Formula, Symmetry, Functional, Result
rhombohedral CaEu2V2O8, "R-3m, rhombohedral", r2SCAN meta-GGA, n(Eu 5d) per atom summed over filled states 0.9; occupied Eu 5d band center relative to the valence band maximum -5.87 eV; n(Eu 4f) per atom summed over filled states 6.8; occupied Eu 4f band center relative to the valence band maximum -0.14 eV; n(V 3d) per atom summed over filled states 3.0; occupied V 3d band center relative to the valence band maximum -6.35 eV
orthorhombic YScZr2, "Amm2, orthorhombic", r2SCAN meta-GGA, n(Y 4d) per atom summed over filled states 2.1; band center ε_4d − EF of occupied Y states -1.16 eV; n(Sc 3d) per atom summed over filled states 1.7; band center ε_3d − EF of occupied Sc states -0.94 eV; n(Zr 4d) per atom summed over filled states 3.2; band center ε_4d − EF of occupied Zr states -1.12 eV
rhombohedral LaNi3, "R-3m, rhombohedral", r2SCAN meta-GGA, n(La 5d) per atom summed over filled states 2.6; band center ε_5d − EF of occupied La states -2.84 eV; n(La 4f) per atom summed over filled states 0.3; band center ε_4f − EF of occupied La states -1.88 eV; n(Ni 3d) per atom summed over filled states 8.9; band center ε_3d − EF of occupied Ni states -1.85 eV
rhombohedral Rh3Pd2, "R-3m, rhombohedral", r2SCAN meta-GGA, n(Rh 4d) per atom summed over filled states 8.1; band center ε_4d − EF of occupied Rh states -3.03 eV; n(Pd 4d) per atom summed over filled states 9.3; band center ε_4d − EF of occupied Pd states -2.81 eV
orthorhombic LaCo5P2, "Immm, orthorhombic", r2SCAN meta-GGA, n(P 3p) per atom summed over filled states 3.7; band center ε_3p − EF of occupied P states -5.22 eV
C8H9N3O3, P21, r2SCAN+rVV10, n(C 2p) per atom summed over filled states 2.7; occupied C 2p band center relative to the valence band maximum -5.30 eV; n(H 1s) per atom summed over filled states 0.6; occupied H 1s band center relative to the valence band maximum -6.26 eV; n(O 2p) per atom summed over filled states 4.5; occupied O 2p band center relative to the valence band maximum -3.97 eV
monoclinic YAu3Zn9, "C2/m, monoclinic", r2SCAN meta-GGA, n(Y 4d) per atom summed over filled states 2.7; band center ε_4d − EF of occupied Y states -2.13 eV; n(Au 5d) per atom summed over filled states 9.7; band center ε_5d − EF of occupied Au states -5.35 eV; n(Zn 3d) per atom summed over filled states 10; band center ε_3d − EF of occupied Zn states -7.62 eV
hexagonal Y3Pt2ZnIn3, "P-62m, hexagonal", r2SCAN meta-GGA, n(Y 4d) per atom summed over filled states 2.1; band center ε_4d − EF of occupied Y states -2.53 eV; n(Pt 5d) per atom summed over filled states 9.0; band center ε_5d − EF of occupied Pt states -3.32 eV; n(Zn 3d) per atom summed over filled states 9.9; band center ε_3d − EF of occupied Zn states -7.82 eV
CaLaRh4Sn2, P-6m2, r2SCAN meta-GGA, n(Sn 5s) per atom summed over filled states 1.4; band center ε_5s − EF of occupied Sn states -8.04 eV; n(Sn 5p) per atom summed over filled states 2.7; band center ε_5p − EF of occupied Sn states -3.28 eV
Zr6Rh7Ga16, Fm-3m, r2SCAN meta-GGA, n(Zr 4d) per atom summed over filled states 3.1; band center ε_4d − EF of occupied Zr states -1.94 eV; n(Rh 4d) per atom summed over filled states 8.4; band center ε_4d − EF of occupied Rh states -2.80 eV; n(Ga 4s) per atom summed over filled states 1.0; band center ε_4s − EF of occupied Ga states -7.13 eV
tetragonal Fe2NiCu, "P4mm, tetragonal", r2SCAN meta-GGA, n(Fe 3d) per atom summed over filled states 6.7; band center ε_3d − EF of occupied Fe states -2.83 eV; n(Ni 3d) per atom summed over filled states 8.9; band center ε_3d − EF of occupied Ni states -1.93 eV; n(Cu 3d) per atom summed over filled states 9.7; band center ε_3d − EF of occupied Cu states -3.25 eV
tetragonal Cs3Ag2Br6, "I4/mmm, tetragonal", r2SCAN+rVV10, n(Cs 5p) per atom summed over filled states 6.0; band center ε_5p − EF of occupied Cs states -7.05 eV; n(Ag 4d) per atom summed over filled states 9.7; band center ε_4d − EF of occupied Ag states -3.07 eV; n(Br 4p) per atom summed over filled states 5.6; band center ε_4p − EF of occupied Br states -1.74 eV
tetragonal CaMg30NiO32, "P4/mmm, tetragonal", r2SCAN+U, n(Ni 3d) per atom summed over filled states 8.2; occupied Ni 3d band center relative to the valence band maximum -2.47 eV; n(O 2p) per atom summed over filled states 5.5; occupied O 2p band center relative to the valence band maximum -2.24 eV
Zr6Si2P, P-62m, r2SCAN meta-GGA, n(Zr 4d) per atom summed over filled states 3.1; band center ε_4d − EF of occupied Zr states -1.80 eV; n(Si 3p) per atom summed over filled states 3.1; band center ε_3p − EF of occupied Si states -2.66 eV; n(P 3p) per atom summed over filled states 3.7; band center ε_3p − EF of occupied P states -4.30 eV
Ba3CaZn4, P4/mmm, r2SCAN meta-GGA, n(Ba 5p) per atom summed over filled states 6.0; band center ε_5p − EF of occupied Ba states -14.07 eV; n(Zn 3d) per atom summed over filled states 10; band center ε_3d − EF of occupied Zn states -7.20 eV
monoclinic Ca2BiMnO6, "P21/m, monoclinic", r2SCAN+U, n(Bi 6s) per atom summed over filled states 0.9; occupied Bi 6s band center relative to the valence band maximum -9.75 eV; n(Bi 6p) per atom summed over filled states 1.1; occupied Bi 6p band center relative to the valence band maximum -5.13 eV; n(Mn 3d) per atom summed over filled states 4.9; occupied Mn 3d band center relative to the valence band maximum -3.60 eV